DFT results

We ran r2SCAN+rVV10 on the reaction In-O + H2 → In-H + H-O of one molecule with one In-O bond in a-In2O3 (at one 2.23 Å bond picked as typical, with the attacked In bonded to 6 O, and the leaving O to 4 In at angles of 101°, 103° and 114° to the bond, with the molecule beside it, before it reacts) (remark: a learned potential made the glass; other bonds change too) and found that its Bader charge of the attacked In is 1.96 e, its Bader charge of the leaving O is -1.24 e, its Bader charge of the molecule's attacking H is -0.02 e and its Bader charge of the transferred H is -0.01 e.